Computed values

Crystal & Space group & observed & Functional & Remark & Result \\
\hline
In3CuSb2Te2 & P-4m2, No. 115 & - & Boltzmann equation in r2SCAN & without scattering by electrons & anisotropy factor κ_lat(max)/κ_lat(min) at room temperature from the BTE with the r2SCAN meta-GGA 1.32; lattice thermal conductivity along the least conductive direction at room temperature (BTE, r2SCAN) 5.64 W/(m·K); r2SCAN direction-averaged lattice thermal conductivity κL at room temperature 6.83 W/(m·K) \\
MnTi3Se6 & R-3 & - & Boltzmann equation in r2SCAN & without scattering by electrons or spins & anisotropy factor κ_lat(max)/κ_lat(min) at room temperature from the BTE with the r2SCAN meta-GGA 2.03; lattice thermal conductivity along the least conductive direction at room temperature (BTE, r2SCAN) 1.53 W/(m·K); mean κ_lat at room temperature obtained by solving the phonon Boltzmann equation with r2SCAN force constants 2.59 W/(m·K) \\
BeMgTe2 & I-42d, No. 122 & - & Boltzmann equation in r2SCAN & - & anisotropy factor κ_lat(max)/κ_lat(min) at room temperature from the BTE with the r2SCAN meta-GGA 1.14; lattice thermal conductivity along the least conductive direction at room temperature (BTE, r2SCAN) 14.63 W/(m·K); mean relative phonon linewidth at room temperature (r2SCAN) 0.5 %; mean κ_lat at room temperature obtained by solving the phonon Boltzmann equation with r2SCAN force constants 16.02 W/(m·K) \\
RuCa4O6 & R-3c, No. 167 & - & Boltzmann equation in r2SCAN & without scattering by spins & anisotropy factor κ_lat(max)/κ_lat(min) at room temperature from the BTE with the r2SCAN meta-GGA 1.70; lattice thermal conductivity along the least conductive direction at room temperature (BTE, r2SCAN) 4.09 W/(m·K); r2SCAN direction-averaged lattice thermal conductivity κL at room temperature 5.05 W/(m·K) \\
W2Y2O7 & R3m, No. 160 & - & Boltzmann equation in r2SCAN & without scattering by electrons or spins & anisotropy factor κ_lat(max)/κ_lat(min) at room temperature from the BTE with the r2SCAN meta-GGA 1.37; lattice thermal conductivity along the least conductive direction at room temperature (BTE, r2SCAN) 1.11 W/(m·K); mean κ_lat at room temperature obtained by solving the phonon Boltzmann equation with r2SCAN force constants 1.39 W/(m·K); isotropically averaged lattice contribution to the thermal conductivity for a crystallite size of 20 nm at room temperature (DFT, r2SCAN) 1.03 W/(m·K) \\
Ru2Dy5Te2 & Cmce, No. 64 & - & Boltzmann equation in r2SCAN & without scattering by electrons; metallic, and in good metals electrons carry most of the heat; the lattice part leaves out scattering by electrons, so may be too high & anisotropy factor κ_lat(max)/κ_lat(min) at room temperature from the BTE with the r2SCAN meta-GGA 1.29; lattice thermal conductivity along the least conductive direction at room temperature (BTE, r2SCAN) 0.48 W/(m·K); mean κ_lat at room temperature obtained by solving the phonon Boltzmann equation with r2SCAN force constants 0.56 W/(m·K) \\
ordered In0.875Al0.125P & F-43m, No. 216 & - & Boltzmann equation in r2SCAN+rVV10 & - & anisotropy factor κ_lat(max)/κ_lat(min) at room temperature from the BTE with the r2SCAN meta-GGA 1.00; lattice thermal conductivity along the least conductive direction at room temperature (BTE, r2SCAN) 35.34 W/(m·K); mean ratio of phonon line width to phonon frequency at room temperature (DFT-BTE, r2SCAN) 0.40 %; mean κ_lat at room temperature obtained by solving the phonon Boltzmann equation with r2SCAN force constants 35.34 W/(m·K); average lattice thermal conductivity at room temperature for a grain size of 20 nm (r2SCAN+rVV10) 3.23 W/(m·K) \\
ordered Ga0.875Al0.125Sb & F-43m, No. 216 & - & Boltzmann equation in r2SCAN & - & anisotropy factor κ_lat(max)/κ_lat(min) at room temperature from the BTE with the r2SCAN meta-GGA 1.00; lattice thermal conductivity along the least conductive direction at room temperature (BTE, r2SCAN) 35.86 W/(m·K); mean ratio of phonon line width to phonon frequency at room temperature (DFT-BTE, r2SCAN) 0.50 %; r2SCAN direction-averaged lattice thermal conductivity κL at room temperature 35.9 W/(m·K) \\
Er2SiBr2 & P-3m1, No. 164 & - & Boltzmann equation in r2SCAN+rVV10 & without scattering by electrons & anisotropy factor κ_lat(max)/κ_lat(min) at room temperature from the BTE with the r2SCAN meta-GGA 10.47; lattice thermal conductivity along the least conductive direction at room temperature (BTE, r2SCAN) 0.87 W/(m·K); direction-averaged lattice thermal conductivity κL at room temperature from dispersion-corrected r2SCAN 6.37 W/(m·K) \\
SnZnCu2Te2Se2 & C2, No. 5 & - & Boltzmann equation in r2SCAN & without scattering by electrons & anisotropy factor κ_lat(max)/κ_lat(min) at room temperature from the BTE with the r2SCAN meta-GGA 1.14; lattice thermal conductivity along the least conductive direction at room temperature (BTE, r2SCAN) 6.05 W/(m·K); mean κ_lat at room temperature obtained by solving the phonon Boltzmann equation with r2SCAN force constants 6.50 W/(m·K) \\
IrMg3O6 & R-3, No. 148 & - & Boltzmann equation in r2SCAN & without scattering by spins & anisotropy factor κ_lat(max)/κ_lat(min) at room temperature from the BTE with the r2SCAN meta-GGA 1.09; lattice thermal conductivity along the least conductive direction at room temperature (BTE, r2SCAN) 5.12 W/(m·K); mean κ_lat at room temperature obtained by solving the phonon Boltzmann equation with r2SCAN force constants 5.42 W/(m·K); isotropically averaged lattice contribution to the thermal conductivity for a crystallite size of 20 nm at room temperature (DFT, r2SCAN) 2.53 W/(m·K) \\
Al2Zr3O & P4_132, No. 213 & - & Boltzmann equation in r2SCAN & without scattering by electrons; metallic, and in good metals electrons carry most of the heat; the lattice part leaves out scattering by electrons, so may be too high & anisotropy factor κ_lat(max)/κ_lat(min) at room temperature from the BTE with the r2SCAN meta-GGA 1.00; lattice thermal conductivity along the least conductive direction at room temperature (BTE, r2SCAN) 9.90 W/(m·K); mean κ_lat at room temperature obtained by solving the phonon Boltzmann equation with r2SCAN force constants 9.90 W/(m·K) \\
Ba2W3O10 & C2/m & - & Boltzmann equation in r2SCAN+rVV10 & without scattering by electrons & anisotropy factor κ_lat(max)/κ_lat(min) at room temperature from the BTE with the r2SCAN meta-GGA 1.18; lattice thermal conductivity along the least conductive direction at room temperature (BTE, r2SCAN) 2.58 W/(m·K); mean κ_lat at room temperature obtained by solving the phonon Boltzmann equation with r2SCAN force constants 2.77 W/(m·K); average lattice thermal conductivity at room temperature for a grain size of 20 nm (r2SCAN+rVV10) 1.55 W/(m·K) \\
PtHf3C & Cmcm, No. 63 & - & Boltzmann equation in r2SCAN & without scattering by electrons; metallic, and in good metals electrons carry most of the heat; the lattice part leaves out scattering by electrons, so may be too high & anisotropy factor κ_lat(max)/κ_lat(min) at room temperature from the BTE with the r2SCAN meta-GGA 1.68; lattice thermal conductivity along the least conductive direction at room temperature (BTE, r2SCAN) 4.76 W/(m·K); r2SCAN direction-averaged lattice thermal conductivity κL at room temperature 6.42 W/(m·K) \\
Au2SrO4 & I4_1/a, No. 88 & - & Boltzmann equation in r2SCAN & - & anisotropy factor κ_lat(max)/κ_lat(min) at room temperature from the BTE with the r2SCAN meta-GGA 1.23; lattice thermal conductivity along the least conductive direction at room temperature (BTE, r2SCAN) 13.68 W/(m·K); mean relative phonon linewidth at room temperature (r2SCAN) 0.9 %; mean κ_lat at room temperature obtained by solving the phonon Boltzmann equation with r2SCAN force constants 14.73 W/(m·K) \\
VS2Br2 & P-1 & - & Boltzmann equation in r2SCAN+rVV10 & without scattering by spins & anisotropy factor κ_lat(max)/κ_lat(min) at room temperature from the BTE with the r2SCAN meta-GGA 6.86; lattice thermal conductivity along the least conductive direction at room temperature (BTE, r2SCAN) 0.95 W/(m·K); direction-averaged lattice thermal conductivity κL at room temperature from dispersion-corrected r2SCAN 4.1 W/(m·K) \\
AlSb & - & thermal conductivity = 60 W/(m K) (298 K, undoped) & Boltzmann equation in r2SCAN+rVV10 & - & anisotropy factor κ_lat(max)/κ_lat(min) at room temperature from the BTE with the r2SCAN meta-GGA 1.00; lattice thermal conductivity along the least conductive direction at room temperature (BTE, r2SCAN) 56.30 W/(m·K); mean relative phonon linewidth at room temperature (dispersion-corrected r2SCAN) 0.2 %; mean κ_lat at room temperature obtained by solving the phonon Boltzmann equation with r2SCAN force constants 56.30 W/(m·K) \\
ordered Cd0.125Zn0.875O & P3m1, No. 156 & - & Boltzmann equation in r2SCAN & - & anisotropy factor κ_lat(max)/κ_lat(min) at room temperature from the BTE with the r2SCAN meta-GGA 1.12; lattice thermal conductivity along the least conductive direction at room temperature (BTE, r2SCAN) 14.53 W/(m·K); mean ratio of phonon line width to phonon frequency at room temperature (DFT-BTE, r2SCAN) 0.98 %; r2SCAN direction-averaged lattice thermal conductivity κL at room temperature 15.13 W/(m·K) \\
CuGeF6 & P-1, No. 2 & - & Boltzmann equation in r2SCAN & without scattering by spins & anisotropy factor κ_lat(max)/κ_lat(min) at room temperature from the BTE with the r2SCAN meta-GGA 2.10; lattice thermal conductivity along the least conductive direction at room temperature (BTE, r2SCAN) 3.10 W/(m·K); r2SCAN direction-averaged lattice thermal conductivity κL at room temperature 4.96 W/(m·K) \\
Ti2GdNaO6 & Pmn2_1, No. 31 & - & Boltzmann equation in r2SCAN & without scattering by spins & anisotropy factor κ_lat(max)/κ_lat(min) at room temperature from the BTE with the r2SCAN meta-GGA 1.34; smallest principal value of the lattice thermal conductivity tensor at room temperature calculated with the r²SCAN functional 2.99 W/(m·K); mean κ_lat at room temperature obtained by solving the phonon Boltzmann equation with r2SCAN force constants 3.41 W/(m·K) \\
In2AgSbTe2 & I-4m2, No. 119 & - & Boltzmann equation in r2SCAN+rVV10 & - & anisotropy factor κ_lat(max)/κ_lat(min) at room temperature from the BTE with the r2SCAN meta-GGA 1.61; lattice thermal conductivity along the least conductive direction at room temperature (BTE, r2SCAN) 1.55 W/(m·K); mean relative phonon linewidth at room temperature (dispersion-corrected r2SCAN) 3.6 %; mean κ_lat at room temperature obtained by solving the phonon Boltzmann equation with r2SCAN force constants 2.19 W/(m·K) \\
ScPtBi & F-43m & - & Boltzmann equation in r2SCAN & without scattering by electrons & anisotropy factor κ_lat(max)/κ_lat(min) at room temperature from the BTE with the r2SCAN meta-GGA 1.00; lattice thermal conductivity along the least conductive direction at room temperature (BTE, r2SCAN) 12.02 W/(m·K); r2SCAN direction-averaged lattice thermal conductivity κL at room temperature 12.0 W/(m·K) \\
ordered Mg0.2Zn0.8Te & P3m1, No. 156 & - & Boltzmann equation in r2SCAN+rVV10 & - & anisotropy factor κ_lat(max)/κ_lat(min) at room temperature from the BTE with the r2SCAN meta-GGA 1.65; lattice thermal conductivity along the least conductive direction at room temperature (BTE, r2SCAN) 7.53 W/(m·K); mean ratio of phonon line width to phonon frequency at room temperature (DFT-BTE, r2SCAN) 1.03 %; mean κ_lat at room temperature obtained by solving the phonon Boltzmann equation with r2SCAN force constants 10.79 W/(m·K) \\
GdCa3Te4 & Pmmm, No. 47 & - & Boltzmann equation in r2SCAN & without scattering by electrons or spins; metallic, and in good metals electrons carry most of the heat; the lattice part leaves out scattering by electrons, so may be too high & anisotropy factor κ_lat(max)/κ_lat(min) at room temperature from the BTE with the r2SCAN meta-GGA 1.47; lattice thermal conductivity along the least conductive direction at room temperature (BTE, r2SCAN) 7.61 W/(m·K); r2SCAN direction-averaged lattice thermal conductivity κL at room temperature 8.8 W/(m·K) \\
CrIn3O6 & R-3, No. 148 & - & Boltzmann equation in r2SCAN & without scattering by spins & anisotropy factor κ_lat(max)/κ_lat(min) at room temperature from the BTE with the r2SCAN meta-GGA 1.18; lattice thermal conductivity along the least conductive direction at room temperature (BTE, r2SCAN) 12.15 W/(m·K); mean κ_lat at room temperature obtained by solving the phonon Boltzmann equation with r2SCAN force constants 13.64 W/(m·K); isotropically averaged lattice contribution to the thermal conductivity for a crystallite size of 20 nm at room temperature (DFT, r2SCAN) 3.22 W/(m·K) \\
IrY6O12 & R-3, No. 148 & - & Boltzmann equation in r2SCAN & without scattering by spins & anisotropy factor κ_lat(max)/κ_lat(min) at room temperature from the BTE with the r2SCAN meta-GGA 1.26; lattice thermal conductivity along the least conductive direction at room temperature (BTE, r2SCAN) 5.03 W/(m·K); mean κ_lat at room temperature obtained by solving the phonon Boltzmann equation with r2SCAN force constants 5.47 W/(m·K); isotropically averaged lattice contribution to the thermal conductivity for a crystallite size of 20 nm at room temperature (DFT, r2SCAN) 2.3 W/(m·K) \\
TaCuAg2Te4 & P-42m, No. 111 & - & Boltzmann equation in r2SCAN+rVV10 & - & anisotropy factor κ_lat(max)/κ_lat(min) at room temperature from the BTE with the r2SCAN meta-GGA 1.32; lattice thermal conductivity along the least conductive direction at room temperature (BTE, r2SCAN) 2.57 W/(m·K); mean relative phonon linewidth at room temperature (dispersion-corrected r2SCAN) 2.0 %; mean κ_lat at room temperature obtained by solving the phonon Boltzmann equation with r2SCAN force constants 2.84 W/(m·K) \\
ordered CdSe0.8S0.2 & P3m1, No. 156 & - & Boltzmann equation in r2SCAN & - & anisotropy factor κ_lat(max)/κ_lat(min) at room temperature from the BTE with the r2SCAN meta-GGA 1.21; lattice thermal conductivity along the least conductive direction at room temperature (BTE, r2SCAN) 4.86 W/(m·K); mean ratio of phonon line width to phonon frequency at room temperature (DFT-BTE, r2SCAN) 2.50 %; r2SCAN direction-averaged lattice thermal conductivity κL at room temperature 5.5 W/(m·K) \\
Sn2ZnMgAs4 & I-4, No. 82 & - & Boltzmann equation in r2SCAN+rVV10 & - & anisotropy factor κ_lat(max)/κ_lat(min) at room temperature from the BTE with the r2SCAN meta-GGA 1.02; lattice thermal conductivity along the least conductive direction at room temperature (BTE, r2SCAN) 12.22 W/(m·K); mean relative phonon linewidth at room temperature (dispersion-corrected r2SCAN) 0.8 %; mean κ_lat at room temperature obtained by solving the phonon Boltzmann equation with r2SCAN force constants 12.31 W/(m·K) \\
Y2AlTe & Cmcm & - & Boltzmann equation in r2SCAN & without scattering by electrons; metallic, and in good metals electrons carry most of the heat; the lattice part leaves out scattering by electrons, so may be too high & anisotropy factor κ_lat(max)/κ_lat(min) at room temperature from the BTE with the r2SCAN meta-GGA 2.61; lattice thermal conductivity along the least conductive direction at room temperature (BTE, r2SCAN) 4.07 W/(m·K); r2SCAN direction-averaged lattice thermal conductivity κL at room temperature 8.42 W/(m·K) \\
chalcopyrite AlAgTe2 & - & - & Boltzmann equation in r2SCAN+rVV10 & - & anisotropy factor κ_lat(max)/κ_lat(min) at room temperature from the BTE with the r2SCAN meta-GGA 1.11; lattice thermal conductivity along the least conductive direction at room temperature (BTE, r2SCAN) 1.43 W/(m·K); mean relative phonon linewidth at room temperature (dispersion-corrected r2SCAN) 2.7 %; mean κ_lat at room temperature obtained by solving the phonon Boltzmann equation with r2SCAN force constants 1.53 W/(m·K) \\
Sr3Se2S & Cc, No. 9 & - & Boltzmann equation in r2SCAN+rVV10 & - & anisotropy factor κ_lat(max)/κ_lat(min) at room temperature from the BTE with the r2SCAN meta-GGA 1.13; lattice thermal conductivity along the least conductive direction at room temperature (BTE, r2SCAN) 2.25 W/(m·K); mean ratio of phonon line width to phonon frequency at room temperature (DFT-BTE, r2SCAN) 2.02 %; mean κ_lat at room temperature obtained by solving the phonon Boltzmann equation with r2SCAN force constants 2.42 W/(m·K); average lattice thermal conductivity at room temperature for a grain size of 20 nm (r2SCAN+rVV10) 1.48 W/(m·K) \\